Crystal	Space group	Case	Theory	Remark	Formation energy [eV]
Sc3GaN4	C2/m, #12	neutral N vacancy (V_N) (next to 2 Ga and 4 Sc), 32 atoms per supercell, pure elements as reference	hybrid DFT (HSE06)	doubtful: it includes the strain energy of another functional's geometry	3.3